Relaxed structures from a DFT study of atomic H adsorbed on Ru(10-15) precovered with 23.6 B per nm²

They can include metastable forms and reference structures, such as a clean host or a free molecule. Learned potentials proposed many of the starting structures, and made any amorphous part.

A slab (B32HRu80), relaxed in rev-vdW-DF2 with the first 40 atoms held:
113
Lattice="12.5651 0 0 -1.1695 10.7792 0 0 0 25" pbc="T T F"
Ru 6.883 0.747 6
Ru 6.591 3.442 6
Ru 6.299 6.136 6
Ru 6.006 8.831 6
Ru 0.308 0.034 6.134
Ru 0.016 2.728 6.134
Ru -0.276 5.423 6.134
Ru -0.569 8.118 6.134
Ru 4.544 1.856 6.803
Ru 4.252 4.551 6.803
Ru 3.96 7.246 6.803
Ru 3.667 9.941 6.803
Ru 10.535 1.143 6.937
Ru 10.242 3.838 6.937
Ru 9.95 6.533 6.937
Ru 9.657 9.227 6.937
Ru 2.498 0.271 7.607
Ru 2.205 2.966 7.607
Ru 1.913 5.661 7.607
Ru 1.621 8.355 7.607
Ru 8.196 2.252 7.741
Ru 7.903 4.947 7.741
Ru 7.611 7.642 7.741
Ru 7.318 10.337 7.741
Ru 0.159 1.381 8.411
Ru -0.134 4.075 8.411
Ru -0.426 6.77 8.411
Ru -0.718 9.465 8.411
Ru 6.149 0.667 8.544
Ru 5.857 3.362 8.544
Ru 5.564 6.057 8.544
Ru 5.272 8.752 8.544
Ru 10.385 2.49 9.214
Ru 10.092 5.185 9.214
Ru 9.8 7.88 9.214
Ru 9.508 10.574 9.214
Ru 3.81 1.777 9.348
Ru 3.518 4.471 9.348
Ru 3.225 7.166 9.348
Ru 2.933 9.861 9.348
Ru 8.314 0.927 9.974
Ru 8.034 3.609 10.048
Ru 7.453 8.94 9.989
Ru 1.775 0.172 10.103
Ru 1.443 2.938 10.073
Ru 1.166 5.544 10.101
Ru 7.778 6.312 10.089
Ru 0.878 8.311 10.094
Ru 5.962 1.982 10.824
Ru 5.762 4.694 10.801
Ru 5.379 7.367 10.833
Ru 5.094 10.086 10.8
Ru 11.922 1.275 10.927
Ru 11.396 6.706 10.92
Ru 11.097 9.371 10.929
Ru 11.718 3.943 10.975
Ru 3.583 3.069 11.603
Ru 3.329 5.874 11.607
Ru 3.018 8.557 11.582
Ru 8.73 10.499 11.583
Ru 3.967 0.423 11.67
Ru 9.655 2.406 11.685
Ru 9.359 5.06 11.762
Ru 9.19 7.81 11.815
Ru 1.517 1.509 12.311
Ru 1.061 6.933 12.263
Ru 7.741 0.718 12.525
Ru 6.781 8.885 12.524
Ru 0.713 9.604 12.461
B 5.259 3.771 12.64
B 11.862 5.413 12.555
B 5.215 5.712 12.571
Ru 7.332 3.41 12.735
Ru 1.296 4.247 12.662
Ru 7.242 6.227 12.932
B 4.804 9.412 12.895
B 5.818 0.359 13.342
Ru 11.824 2.481 13.358
Ru 10.58 10.537 13.396
B 9.963 1.128 13.488
B 8.576 9.62 13.496
B 2.671 2.699 13.571
B 2.516 6.245 13.705
Ru 4.442 7.389 13.687
Ru 11.578 7.639 13.68
B 2.858 0.795 13.806
B 8.175 7.984 13.839
Ru 4.793 2.093 13.961
Ru 3.87 4.661 14.041
Ru 3.014 9.833 14.023
B 1.05 0.454 14.067
B 9.545 6.889 14.098
B 9.744 8.571 14.116
B 6.836 1.589 14.211
B 8.435 1.976 14.245
Ru 10.637 4.799 14.185
B 0.062 5.713 14.243
B 9.978 2.686 14.278
B 5.678 5.735 14.343
B 8.687 3.768 14.408
B 8.684 5.455 14.385
B 7.165 4.719 14.496
B 1.075 6.967 14.533
B 2.565 7.785 14.53
B -0.435 9.565 14.464
B 0.1 4.021 14.596
B 1.044 8.661 14.556
B 1.58 3.395 14.751
B 1.074 10.307 14.792
B 5.703 4.032 14.971
B 3.099 2.919 15.235
B 4.506 3.368 15.93
H 4.671 3.446 17.119

A slab (B32HRu80), relaxed in rev-vdW-DF2 with the first 40 atoms held:
113
Lattice="12.5651 0 0 -1.1695 10.7792 0 0 0 25" pbc="T T F"
Ru 6.883 0.747 6
Ru 6.591 3.442 6
Ru 6.299 6.136 6
Ru 6.006 8.831 6
Ru 0.308 0.034 6.134
Ru 0.016 2.728 6.134
Ru -0.276 5.423 6.134
Ru -0.569 8.118 6.134
Ru 4.544 1.856 6.803
Ru 4.252 4.551 6.803
Ru 3.96 7.246 6.803
Ru 3.667 9.941 6.803
Ru 10.535 1.143 6.937
Ru 10.242 3.838 6.937
Ru 9.95 6.533 6.937
Ru 9.657 9.227 6.937
Ru 2.498 0.271 7.607
Ru 2.205 2.966 7.607
Ru 1.913 5.661 7.607
Ru 1.621 8.355 7.607
Ru 8.196 2.252 7.741
Ru 7.903 4.947 7.741
Ru 7.611 7.642 7.741
Ru 7.318 10.337 7.741
Ru 0.159 1.381 8.411
Ru -0.134 4.075 8.411
Ru -0.426 6.77 8.411
Ru -0.718 9.465 8.411
Ru 6.149 0.667 8.544
Ru 5.857 3.362 8.544
Ru 5.564 6.057 8.544
Ru 5.272 8.752 8.544
Ru 10.385 2.49 9.214
Ru 10.092 5.185 9.214
Ru 9.8 7.88 9.214
Ru 9.508 10.574 9.214
Ru 3.81 1.777 9.348
Ru 3.518 4.471 9.348
Ru 3.225 7.166 9.348
Ru 2.933 9.861 9.348
Ru 8.338 0.911 9.979
Ru 8.034 3.618 10.049
Ru 7.463 8.976 10.01
Ru 1.757 0.181 10.081
Ru 1.433 2.926 10.082
Ru 1.166 5.53 10.098
Ru 7.764 6.315 10.084
Ru 0.883 8.303 10.057
Ru 5.964 1.985 10.822
Ru 5.762 4.694 10.813
Ru 5.096 10.084 10.796
Ru 11.932 1.3 10.909
Ru 11.381 6.697 10.901
Ru 5.391 7.372 10.861
Ru 11.083 9.355 10.945
Ru 11.704 3.932 10.953
Ru 3.927 0.436 11.648
Ru 3.569 3.092 11.601
Ru 3.289 5.876 11.56
Ru 3.016 8.549 11.59
Ru 9.649 2.408 11.696
Ru 8.832 10.516 11.712
Ru 9.356 5.057 11.766
Ru 9.162 7.795 11.827
Ru 1.072 6.982 12.24
Ru 1.514 1.48 12.304
Ru 0.766 9.609 12.316
Ru 7.717 0.716 12.5
Ru 1.243 4.308 12.639
B 11.756 5.325 12.556
B 5.146 5.701 12.581
Ru 6.765 8.883 12.552
B 5.23 3.8 12.651
Ru 7.302 3.397 12.751
B 4.786 9.488 12.925
Ru 7.188 6.2 13.045
B 5.707 0.461 13.163
B 9.884 1.105 13.441
Ru 11.841 2.317 13.482
Ru 11.359 7.32 13.482
B 8.717 9.523 13.486
Ru 10.967 10.254 13.535
B 2.587 2.774 13.571
Ru 4.501 7.415 13.602
B 2.871 0.852 13.786
B 2.014 6.028 13.949
B 8.114 7.98 13.894
Ru 2.919 9.89 13.937
Ru 4.711 2.199 13.984
Ru 3.728 4.715 14.021
B 9.343 6.731 14.031
B 2.416 7.815 14.013
B 6.735 1.591 14.128
B 8.369 1.905 14.241
Ru 10.563 4.708 14.226
B 0.173 5.663 14.215
B 9.735 8.406 14.194
B 9.944 2.577 14.318
B 0.9 1.025 14.393
B 8.564 5.263 14.387
B 5.568 5.712 14.367
B -0.126 8.853 14.354
B 8.62 3.618 14.525
B 0.8 7.262 14.489
B 0.68 10.331 14.491
B 0.078 3.974 14.591
B 7.019 4.589 14.567
B 1.092 2.685 14.889
B 5.505 4.122 15.226
B 1.404 8.794 15.245
B 2.753 3.003 15.294
B 4.194 3.44 15.818
H 1.584 8.747 16.432

A slab (B32HRu80), relaxed in rev-vdW-DF2 with the first 40 atoms held:
113
Lattice="12.5651 0 0 -1.1695 10.7792 0 0 0 25" pbc="T T F"
Ru 6.883 0.747 6
Ru 6.591 3.442 6
Ru 6.299 6.136 6
Ru 6.006 8.831 6
Ru 0.308 0.034 6.134
Ru 0.016 2.728 6.134
Ru -0.276 5.423 6.134
Ru -0.569 8.118 6.134
Ru 4.544 1.856 6.803
Ru 4.252 4.551 6.803
Ru 3.96 7.246 6.803
Ru 3.667 9.941 6.803
Ru 10.535 1.143 6.937
Ru 10.242 3.838 6.937
Ru 9.95 6.533 6.937
Ru 9.657 9.227 6.937
Ru 2.498 0.271 7.607
Ru 2.205 2.966 7.607
Ru 1.913 5.661 7.607
Ru 1.621 8.355 7.607
Ru 8.196 2.252 7.741
Ru 7.903 4.947 7.741
Ru 7.611 7.642 7.741
Ru 7.318 10.337 7.741
Ru 0.159 1.381 8.411
Ru -0.134 4.075 8.411
Ru -0.426 6.77 8.411
Ru -0.718 9.465 8.411
Ru 6.149 0.667 8.544
Ru 5.857 3.362 8.544
Ru 5.564 6.057 8.544
Ru 5.272 8.752 8.544
Ru 10.385 2.49 9.214
Ru 10.092 5.185 9.214
Ru 9.8 7.88 9.214
Ru 9.508 10.574 9.214
Ru 3.81 1.777 9.348
Ru 3.518 4.471 9.348
Ru 3.225 7.166 9.348
Ru 2.933 9.861 9.348
Ru 8.306 0.935 9.999
Ru 7.457 8.95 10
Ru 1.773 0.185 10.114
Ru 1.434 2.933 10.075
Ru 8.032 3.61 10.056
Ru 1.171 5.544 10.096
Ru 7.784 6.303 10.062
Ru 0.881 8.322 10.093
Ru 5.945 1.972 10.832
Ru 5.751 4.686 10.805
Ru 5.38 7.373 10.824
Ru 5.113 10.076 10.788
Ru 11.92 1.28 10.931
Ru 11.395 6.71 10.94
Ru 11.094 9.375 10.933
Ru 11.733 3.935 10.973
Ru 3.935 0.397 11.592
Ru 3.594 3.055 11.589
Ru 3.339 5.861 11.579
Ru 3.036 8.569 11.635
Ru 8.701 10.526 11.622
Ru 9.654 2.42 11.704
Ru 9.364 5.068 11.781
Ru 9.167 7.817 11.758
Ru 1.075 6.95 12.245
Ru 1.525 1.535 12.333
B 11.868 5.397 12.546
Ru 6.806 8.854 12.548
Ru 0.685 9.632 12.464
Ru 7.642 0.687 12.593
B 5.244 3.788 12.648
B 5.203 5.68 12.61
Ru 1.335 4.277 12.701
Ru 7.312 3.425 12.77
Ru 7.229 6.218 12.754
B 4.934 9.69 12.93
Ru 11.851 2.533 13.362
B 8.617 9.461 13.447
Ru 10.588 10.57 13.392
B 10.029 1.23 13.495
B 2.72 2.714 13.595
Ru 4.575 7.49 13.552
B 2.877 0.798 13.786
B 2.296 6.04 13.792
Ru 11.693 7.63 13.762
B 8.352 7.758 13.829
B 5.984 0.343 13.94
Ru 4.764 2.05 13.889
B 2.537 7.821 13.953
Ru 3.08 9.932 13.991
B 1.071 0.468 14.094
Ru 3.929 4.717 14.069
B 9.849 8.593 14.122
B 8.518 2.103 14.22
B 8.79 3.988 14.184
Ru 10.727 4.93 14.228
B 0.296 5.678 14.185
B 6.945 1.702 14.314
B 10.029 2.806 14.287
B 8.715 5.731 14.282
B 5.753 5.895 14.397
B 7.248 4.865 14.463
B 9.832 6.968 14.483
B -0.402 9.593 14.454
B 0.137 4.013 14.647
B 1.143 7.043 14.578
B 1.119 8.702 14.607
B 1.579 3.288 14.781
B 1.113 10.333 14.814
H 5.536 6.987 15.085
B 5.814 4.306 15.183
B 3.157 2.947 15.288
B 4.633 3.384 15.709

A slab (B32HRu80), relaxed in rev-vdW-DF2 with the first 40 atoms held:
113
Lattice="12.5651 0 0 -1.1695 10.7792 0 0 0 25" pbc="T T F"
Ru 6.883 0.747 6
Ru 6.591 3.442 6
Ru 6.299 6.136 6
Ru 6.006 8.831 6
Ru 0.308 0.034 6.134
Ru 0.016 2.728 6.134
Ru -0.276 5.423 6.134
Ru -0.569 8.118 6.134
Ru 4.544 1.856 6.803
Ru 4.252 4.551 6.803
Ru 3.96 7.246 6.803
Ru 3.667 9.941 6.803
Ru 10.535 1.143 6.937
Ru 10.242 3.838 6.937
Ru 9.95 6.533 6.937
Ru 9.657 9.227 6.937
Ru 2.498 0.271 7.607
Ru 2.205 2.966 7.607
Ru 1.913 5.661 7.607
Ru 1.621 8.355 7.607
Ru 8.196 2.252 7.741
Ru 7.903 4.947 7.741
Ru 7.611 7.642 7.741
Ru 7.318 10.337 7.741
Ru 0.159 1.381 8.411
Ru -0.134 4.075 8.411
Ru -0.426 6.77 8.411
Ru -0.718 9.465 8.411
Ru 6.149 0.667 8.544
Ru 5.857 3.362 8.544
Ru 5.564 6.057 8.544
Ru 5.272 8.752 8.544
Ru 10.385 2.49 9.214
Ru 10.092 5.185 9.214
Ru 9.8 7.88 9.214
Ru 9.508 10.574 9.214
Ru 3.81 1.777 9.348
Ru 3.518 4.471 9.348
Ru 3.225 7.166 9.348
Ru 2.933 9.861 9.348
Ru 8.304 0.924 9.987
Ru 8.039 3.619 10.045
Ru 7.459 8.948 9.99
Ru 1.77 0.186 10.117
Ru 1.435 2.912 10.087
Ru 1.174 5.541 10.107
Ru 7.78 6.315 10.096
Ru 0.884 8.317 10.093
Ru 5.958 1.984 10.834
Ru 5.769 4.685 10.797
Ru 5.388 7.376 10.841
Ru 5.098 10.078 10.782
Ru 11.937 1.281 10.932
Ru 11.397 6.713 10.937
Ru 11.097 9.368 10.929
Ru 11.702 3.945 10.965
Ru 3.949 0.414 11.631
Ru 3.584 3.077 11.601
Ru 3.314 5.876 11.587
Ru 3.025 8.55 11.592
Ru 8.725 10.518 11.613
Ru 9.636 2.409 11.682
Ru 9.369 5.065 11.778
Ru 9.207 7.816 11.828
Ru 1.074 6.949 12.258
Ru 1.49 1.502 12.399
Ru 0.701 9.608 12.437
Ru 6.803 8.867 12.523
Ru 7.671 0.691 12.577
B 5.279 3.725 12.623
Ru 1.297 4.304 12.564
B 11.812 5.417 12.566
B 5.2 5.681 12.56
Ru 7.355 3.422 12.734
B 4.913 9.595 12.93
Ru 7.228 6.236 12.956
Ru 11.804 2.486 13.312
Ru 10.71 10.582 13.333
B 9.942 1.149 13.458
B 2.636 2.794 13.536
B 8.649 9.619 13.48
Ru 4.585 7.427 13.573
B 5.867 0.383 13.67
B 2.964 0.749 13.685
Ru 11.61 7.628 13.729
B 2.143 5.951 13.922
B 8.217 7.991 13.853
Ru 4.768 2.13 14.005
Ru 3.832 4.677 13.992
Ru 3.046 9.837 13.991
B 9.591 6.904 14.136
B 2.506 7.71 14.05
B 9.791 8.588 14.127
B 9.981 2.719 14.231
Ru 10.671 4.828 14.24
B 0.272 5.577 14.187
B 6.862 1.674 14.276
B 8.458 2.01 14.255
B 8.68 5.466 14.345
B 5.653 5.713 14.348
B 8.695 3.787 14.437
B -0.391 9.669 14.439
B 1.055 0.74 14.506
B 0.185 3.878 14.512
B 7.138 4.698 14.502
B 1.018 7.027 14.578
B 1.066 8.7 14.555
B 1.179 2.452 14.759
B 1.124 10.351 14.776
B 5.61 4.036 14.991
B 2.883 2.97 15.193
B 4.279 3.426 15.909
H 4.523 3.501 17.086

A slab (B32HRu80), relaxed in rev-vdW-DF2 with the first 40 atoms held:
113
Lattice="12.5651 0 0 -1.1695 10.7792 0 0 0 25" pbc="T T F"
Ru 6.883 0.747 6
Ru 6.591 3.442 6
Ru 6.299 6.136 6
Ru 6.006 8.831 6
Ru 0.308 0.034 6.134
Ru 0.016 2.728 6.134
Ru -0.276 5.423 6.134
Ru -0.569 8.118 6.134
Ru 4.544 1.856 6.803
Ru 4.252 4.551 6.803
Ru 3.96 7.246 6.803
Ru 3.667 9.941 6.803
Ru 10.535 1.143 6.937
Ru 10.242 3.838 6.937
Ru 9.95 6.533 6.937
Ru 9.657 9.227 6.937
Ru 2.498 0.271 7.607
Ru 2.205 2.966 7.607
Ru 1.913 5.661 7.607
Ru 1.621 8.355 7.607
Ru 8.196 2.252 7.741
Ru 7.903 4.947 7.741
Ru 7.611 7.642 7.741
Ru 7.318 10.337 7.741
Ru 0.159 1.381 8.411
Ru -0.134 4.075 8.411
Ru -0.426 6.77 8.411
Ru -0.718 9.465 8.411
Ru 6.149 0.667 8.544
Ru 5.857 3.362 8.544
Ru 5.564 6.057 8.544
Ru 5.272 8.752 8.544
Ru 10.385 2.49 9.214
Ru 10.092 5.185 9.214
Ru 9.8 7.88 9.214
Ru 9.508 10.574 9.214
Ru 3.81 1.777 9.348
Ru 3.518 4.471 9.348
Ru 3.225 7.166 9.348
Ru 2.933 9.861 9.348
Ru 8.306 0.937 10
Ru 7.458 8.95 10.002
Ru 1.772 0.187 10.114
Ru 1.431 2.931 10.077
Ru 8.033 3.614 10.057
Ru 1.163 5.545 10.09
Ru 7.786 6.304 10.072
Ru 0.881 8.316 10.091
Ru 5.947 1.972 10.836
Ru 5.753 4.681 10.798
Ru 5.389 7.367 10.83
Ru 5.109 10.075 10.79
Ru 11.921 1.283 10.929
Ru 11.397 6.713 10.941
Ru 11.094 9.378 10.932
Ru 11.733 3.938 10.976
Ru 3.938 0.39 11.593
Ru 3.588 3.054 11.583
Ru 3.333 5.838 11.573
Ru 3.023 8.572 11.605
Ru 8.707 10.531 11.62
Ru 9.653 2.425 11.706
Ru 9.361 5.073 11.79
Ru 9.181 7.824 11.768
Ru 1.082 6.946 12.248
Ru 1.523 1.532 12.335
B 11.87 5.398 12.548
Ru 6.818 8.866 12.536
Ru 0.695 9.627 12.457
Ru 7.643 0.692 12.595
B 5.234 3.799 12.642
B 5.192 5.707 12.564
Ru 1.343 4.272 12.707
Ru 7.309 3.438 12.774
Ru 7.218 6.24 12.799
B 4.953 9.694 12.942
Ru 11.851 2.534 13.359
Ru 10.598 10.573 13.393
B 10.026 1.226 13.495
B 8.625 9.487 13.454
B 2.721 2.706 13.598
Ru 4.605 7.499 13.593
B 2.886 0.778 13.768
B 2.299 6.029 13.803
Ru 11.691 7.63 13.758
B 8.345 7.794 13.833
B 5.981 0.358 13.933
Ru 4.76 2.051 13.872
B 2.552 7.796 13.982
Ru 3.097 9.914 13.992
B 1.086 0.459 14.094
Ru 3.955 4.742 14.094
B 9.85 8.601 14.129
B 8.517 2.104 14.219
B 8.792 3.976 14.19
Ru 10.733 4.921 14.231
B 0.293 5.672 14.185
B 6.937 1.72 14.31
B 10.032 2.798 14.29
B 8.727 5.711 14.299
B 5.741 5.848 14.317
B 7.255 4.867 14.494
B 9.822 6.972 14.466
B -0.393 9.586 14.451
B 0.143 4.005 14.65
B 1.14 7.034 14.581
B 1.125 8.691 14.6
B 1.589 3.285 14.785
B 1.126 10.321 14.808
H 5.038 7.817 15.126
B 5.81 4.37 15.247
B 3.17 2.946 15.284
B 4.649 3.381 15.7

A slab (B32Ru80), relaxed in rev-vdW-DF2 with the first 40 atoms held:
112
Lattice="12.5651 0 0 -1.1695 10.7792 0 0 0 25" pbc="T T F"
Ru 6.883 0.747 6
Ru 6.591 3.442 6
Ru 6.299 6.136 6
Ru 6.006 8.831 6
Ru 0.308 0.034 6.134
Ru 0.016 2.728 6.134
Ru -0.276 5.423 6.134
Ru -0.569 8.118 6.134
Ru 4.544 1.856 6.803
Ru 4.252 4.551 6.803
Ru 3.96 7.246 6.803
Ru 3.667 9.941 6.803
Ru 10.535 1.143 6.937
Ru 10.242 3.838 6.937
Ru 9.95 6.533 6.937
Ru 9.657 9.227 6.937
Ru 2.498 0.271 7.607
Ru 2.205 2.966 7.607
Ru 1.913 5.661 7.607
Ru 1.621 8.355 7.607
Ru 8.196 2.252 7.741
Ru 7.903 4.947 7.741
Ru 7.611 7.642 7.741
Ru 7.318 10.337 7.741
Ru 0.159 1.381 8.411
Ru -0.134 4.075 8.411
Ru -0.426 6.77 8.411
Ru -0.718 9.465 8.411
Ru 6.149 0.667 8.544
Ru 5.857 3.362 8.544
Ru 5.564 6.057 8.544
Ru 5.272 8.752 8.544
Ru 10.385 2.49 9.214
Ru 10.092 5.185 9.214
Ru 9.8 7.88 9.214
Ru 9.508 10.574 9.214
Ru 3.81 1.777 9.348
Ru 3.518 4.471 9.348
Ru 3.225 7.166 9.348
Ru 2.933 9.861 9.348
Ru 8.303 0.931 9.996
Ru 7.463 8.954 9.991
Ru 1.762 0.19 10.116
Ru 1.429 2.91 10.089
Ru 8.037 3.622 10.051
Ru 1.179 5.54 10.105
Ru 7.784 6.315 10.097
Ru 0.883 8.316 10.093
Ru 5.95 1.978 10.848
Ru 5.765 4.684 10.797
Ru 5.391 7.377 10.84
Ru 5.098 10.081 10.788
Ru 11.937 1.283 10.935
Ru 11.397 6.714 10.941
Ru 11.095 9.373 10.928
Ru 11.707 3.946 10.965
Ru 3.933 0.399 11.59
Ru 3.577 3.062 11.588
Ru 3.334 5.88 11.574
Ru 3.026 8.55 11.584
Ru 8.719 10.532 11.626
Ru 9.637 2.421 11.692
Ru 9.369 5.068 11.788
Ru 9.214 7.819 11.822
Ru 1.078 6.947 12.25
Ru 1.495 1.515 12.408
Ru 0.698 9.611 12.429
Ru 6.82 8.862 12.522
Ru 7.646 0.684 12.599
B 5.263 3.735 12.621
Ru 1.315 4.301 12.557
B 11.831 5.413 12.566
B 5.215 5.665 12.575
Ru 7.342 3.436 12.768
Ru 7.237 6.239 12.934
B 4.962 9.647 12.955
Ru 11.82 2.496 13.316
Ru 10.723 10.595 13.335
B 9.956 1.176 13.457
B 8.668 9.593 13.468
B 2.646 2.811 13.565
Ru 4.607 7.443 13.555
B 2.962 0.714 13.661
Ru 11.643 7.627 13.743
B 5.948 0.326 13.905
Ru 4.727 2.034 13.876
B 2.196 5.953 13.861
B 8.258 7.96 13.851
Ru 3.888 4.686 14.032
B 2.535 7.718 14.017
Ru 3.084 9.841 13.973
B 9.823 8.599 14.134
B 8.477 2.046 14.249
B 10.002 2.738 14.245
Ru 10.708 4.844 14.246
B 0.316 5.567 14.188
B 9.661 6.928 14.234
B 6.888 1.689 14.302
B 5.692 5.77 14.346
B 8.732 3.839 14.389
B 8.712 5.526 14.365
B -0.371 9.661 14.431
B 1.093 0.725 14.507
B 0.221 3.87 14.523
B 7.181 4.752 14.546
B 1.096 8.688 14.547
B 1.067 7.014 14.567
B 1.226 2.444 14.774
B 1.149 10.332 14.778
B 2.965 2.894 15.221
B 5.673 4.253 15.251
B 4.426 3.356 15.709
